Simulation summary

* 6-MnP₄ (010) (P1̄), MnP₄-terminated, with MnP₂ beneath, from the bulk band edges: r²SCAN CBM depth below vacuum 4.3 eV
* monoclinic Ca₂MnNbO₆ (010) (P2₁/c), terminated by 2 O, with Ca beneath: r²SCAN surface energy γ 1.1 J/m2
* Cu2HgGe0.867Sn0.133S4 (I-42m), random alloy: HSE06 calculated bandgap bowing coefficient b 0.05 eV
* orthorhombic Sr₂ZnP₂ (Cmc2₁), phosphorus-on-zinc antisite defect: r2SCAN+rVV10 with HSE06 band edges (remark: further charges may be stable) number of singly occupied orbitals in the +2 charge state 1, number of singly occupied orbitals in the +1 charge state 0.00, number of singly occupied orbitals in the 0 charge state 1, number of singly occupied orbitals in the -1 charge state 0.00, number of singly occupied orbitals in the -3 charge state 0.00
* sulvanite-type Cu₃VTe₄ (P4̄3m), nitrogen incorporated on the tellurium sublattice, at the chemical potential limit most favorable to the defect: r2SCAN+rVV10 with HSE06 band edges formation energy in the 0 charge state with the Fermi level at the valence band maximum 2.50 eV, formation energy in the -1 charge state with the Fermi level at the valence band maximum 2.57 eV
* orthorhombic Ca₃Cu₂ (Cmc2₁): r2SCAN+rVV10 exfoliation energy (E_exf) 63.4 meV/Å², E_exfoliation 156 meV atom⁻¹, Fermi-level DOS of the isolated layer 0.50 per eV per atom, work function of the layer 2.96 eV, vertical distance between the top and bottom atoms of a layer 8.62 Å
* As₂S₂.₈₃₃O₀.₁₆₇ (P2₁/c), random mixed crystal: r2SCAN+rVV10 alloy mixing energy E_mix 19.1 meV atom⁻¹, regular-solution interaction parameter 0.607 eV per shared site, ρ 3.43 g/cm³, excess volume relative to Vegard's law 1.7 %
* orthorhombic MgBeO₂ (Pna2₁), lithium incorporated on the beryllium sublattice, at the chemical potential limit most favorable to the defect: r2SCAN with HSE06 band edges (remark: further charges may be stable) E_form (EF at midgap) 0.04 eV